TiN(100) with one Ti at 0.2 Å depth replaced by C, C relaxes off the site by rev-vdW-DF2 (remark: a host atom moved far off its site) -> shortest C–Ti distance 2.08 Å